First-principles data

Formula & Symmetry & Functional & Remark & Formation energy [eV per atom] \\
\hline
Au2In & P63/mmc & DFT (PBE) & doubtful: it includes the strain energy of another functional's geometry & -0.1 \\
ZrHfO$_{4}$ & No. 115 & LAK & doubtful: it includes the strain energy of another functional's geometry & -3.8 \\
B3NPAs & Cm & DFT (PBEsol) & - & -0.1 \\
HfSSe & P3m1 & r2SCAN+rVV10 & - & -1.7 \\